{"formula": "monoclinic HfO₂", "case": "Cr-on-Hf substitution, net spin 3 μB at charge -1 and 4 μB at charge -2", "xc": "HSE06", "remark": "one vibration describes it poorly; the host also self-traps holes; such barriers missed their lab check, and real ones can be far lower", "Marcus activation energy for hole capture by the defect in charge state -2 [eV]": 1.15}